{"formula": "the reaction BH2F* → BH2* + F* on Ru(0001)", "xc": "RPBE//rev-vdW-DF2", "remark": "not checked against measurements; a bond is so stretched that an adsorbate may be little more than its pieces", "reaction energy E_rxn, non-interacting separate adsorbates [eV]": 1.10}
{"formula": "diamond cubic elemental silicon", "case": "W_Si defect, lowest-energy structure taken separately for each charge", "xc": "hybrid DFT (HSE06)", "remark": "a charge isn't stable at this strain", "(0/-1) transition level above the valence band maximum under -2% biaxial (001) in-plane strain, for the lowest-energy orientation [eV]": 0.902, "(0/-1) transition level above the valence band maximum under +2% biaxial (001) in-plane strain, for the lowest-energy orientation [eV]": 0.884}
{"formula": "Mg at the Σ3 (112)[1-10] symmetric tilt grain boundary in fcc Al", "case": "one solute atom per 0.78 nm²", "xc": "DFT (r2SCAN)", "remark": "only its sign was checked against measurements", "Rice-Wang ΔW_sep per solute, most favorable free-surface site on either side of the fracture (< 0 embrittling) [eV]": -0.17, "ΔW_sep (solute at its lowest-energy fracture-surface site) [J m-2]": -0.03}
{"formula": "low-density a-InGaZnO₄ model with ρ = 5.53 g·cm⁻³", "case": "O atom (bonded to 1 In and 3 Zn at 1.95 to 2.18 Å), defect-free quenched configuration #1", "xc": "HSE06 on r2SCAN geometries", "remark": "such values missed their lab check; a learned potential made the glass", "¹⁷O C_Q [MHz]": 2.63}
{"formula": "HfO₂:La,Y (P21/c monoclinic), La on 6.25% and Y on 6.25% of cation sites, compensating vacancies on 3.12% of O sites", "case": "cell and ions relaxed to zero stress, single Hf₂₈La₂Y₂O₆₂ SQS cell", "xc": "r2SCAN+rVV10", "ρ [g/cm³]": 9.531, "effective frequency of the polar phonons [cm^-1]": 321}
{"formula": "the transition state of the gas-phase ligand exchange MoOCl4 + Al(C2H5)3 → MoO(C2H5)Cl3 + Al(C2H5)2Cl", "case": "singlet path", "xc": "ωB97X-D3(BJ)", "Mo-Cl distance (breaking bond) [Å]": 2.90, "MBO(Mo–Cl) for the breaking bond": 0.35, "Al-C distance (breaking bond) [Å]": 2.51, "MBO(Al–C) for the breaking bond": 0.14, "distance between the Mo and C atoms of the bond being made [Å]": 2.27, "forming-bond Mo-C Mayer BO": 0.84}
{"formula": "gas-phase reaction POCl3 + H2O → POCl2(OH) + HCl", "xc": "CCSD(T)//PBE0-D3(BJ)", "remark": "not checked against measurements", "reaction enthalpy change, ΔH_rxn (298 K) [kJ/mol]": -44.4}
{"formula": "bare, unpassivated (100) TiN", "case": "surface Ti atom (bonded to 5 N, and to Cl of the adsorbate; 0.1 Å above the adsorbate-free surface's top heavy atom; one of 2 alike) beside reacted Cl2 (split into 2 × Cl (on Ti)), surface concentration Γ = 0.86 nm⁻²", "xc": "r2SCAN+rVV10", "remark": "other products may be lower", "min. Ti-N bond distance [Å]": 2.13, "d_max(Ti–N) [Å]": 2.21, "length of the Ti-Cl bond to the adsorbed species [Å]": 2.31}
{"formula": "zinc-blende InAs", "sg": "F-43m", "case": "Cr on In's site", "xc": "hybrid DFT (HSE06)", "remark": "spin-orbit coupling matters here, and is left out; less sure for a partly filled d or f shell; a charge may not be stable; this method missed its lab check", "(+1/0) thermodynamic transition level above the valence band edge [eV]": 0.03, "(+1/0) thermodynamic transition level below the conduction band edge [eV]": 0.40, "expt.": "InAs (F-43m): defect level below the conduction band = 160 meV (for Cr, donor)"}
{"formula": "a-Si₃N₄ with an areal density of 4.3 per nm² for NH₂ and 4.3 per nm² for NH", "case": "reaction N-H* + Hf(NEtMe)4 → N-Hf(NEtMe)3* + HNEtMe (Hf(NEtMe)4 = tetrakis(ethylmethylamido)hafnium) at a full inhibitor layer of butanal (bound by butanal → C4H8O*; 0.9 per nm²), slab cell with a surface area of 1.16 nm²", "xc": "rev-vdW-DF2//r2SCAN+rVV10", "remark": "not checked against measurements; crowded by its periodic images; its edge-sharing tetrahedra may be unusually reactive; one patch of a glass that a learned potential made; the slab has a lower form", "activation barrier from the adsorbed state [eV]": 0.70}
{"formula": "pristine (100) facet of Cu", "case": "ordered monolayer of the phosphonic acid C4H11O3P (R-PO(OH)2 → RPO3H* + ½ H2, R = butyl), 5.26 molecules per square nanometre, with 2 in the computational cell", "xc": "r2SCAN+rVV10 on rev-vdW-DF2 geometries", "remark": "this kind of calculation missed its lab check; such changes were mostly too negative; a proton has passed between the heads, so the equation gives their average form", "work function change upon coating [eV]": -0.90}
{"formula": "splitting of CHCHC(O)CHCHCCH* into co-products CHCHC(O)CHCHC* and CH* on the (110) face of molybdenum", "xc": "optB88-vdW//rev-vdW-DF2", "remark": "not checked against measurements", "reaction energy E_rxn, non-interacting separate adsorbates [eV]": -0.51}
{"formula": "amorphous In-Ga mixed oxide with a molar In-to-Ga ratio of 1:1", "case": "O atom (bonded to 1 In and 2 Ga; 1.90 Å from the defect) at an O vacancy holding two H (charge +2; as one H on metal and a hydroxyl; the missing O was bonded to 2 In and 1 Ga; nearest metals Ga at 1.9 Å, In at 2.3 Å, In at 2.3 Å, Ga at 3.6 Å and In at 3.7 Å)", "xc": "DFT (r2SCAN)", "remark": "not checked against measurements; a learned potential made the glass; without the cell's charged background, about 0.2 eV higher per unit of positive charge; with the core hole its sign may differ", "O 1s binding energy shift without final-state effects, relative to the O average in the defect-free film [eV]": 0.52, "initial-state chemical shift of the O 1s XPS binding energy from the same atom's defect-free value [eV]": 0.47}
{"formula": "theta-Al₂O₃ (010) slab model (space group C2/m, 5 cation layers, no substrate)", "case": "indexed with a = 11.8 Å, b = 2.9 Å, c = 5.6 Å, no adsorbates", "xc": "r2SCAN+rVV10", "remark": "this method missed its lab check; it may have no barrier to the lower form; only metastable", "Δd_1,2/d_bulk (cation layers counted from the higher-vacuum-level face) [%]": 10.5, "Δd_2,3/d_bulk (cation layers counted from the higher-vacuum-level face) [%]": -8.0, "Δd_3,4/d_bulk (cation layers counted from the higher-vacuum-level face) [%]": 14.2, "Δd_4,5/d_bulk (cation layers counted from the higher-vacuum-level face) [%]": -27.3}
{"formula": "P in place of one Rh atom 3.3 Å below the Si-terminated MnP-type RhSi(011) surface", "case": "axes b < a < c", "xc": "rev-vdW-DF2", "remark": "this method missed its lab check on pure metals; a whole plane shifted sideways, so it may depend on the slab's size", "E_form(P_Rh) with respect to PH₃(g) − 3/2 H₂(g) and solid Rh [eV]": 2.38}
{"formula": "MFM capacitor at V = 0 (film: Pca21 Hf₀.₅Zr₀.₅O₂ (111), both electrodes: Ru (0001))", "case": "cation-ordered monodomain film of 10 cation layers, hcp Ru electrodes strained to the film lattice, sharp interfaces, P relative to cubic fluorite", "xc": "RPBE on r2SCAN+rVV10 geometries", "remark": "not checked against measurements", "out-of-plane E-field in the film (negative if depolarizing) [MV/cm]": 0.8}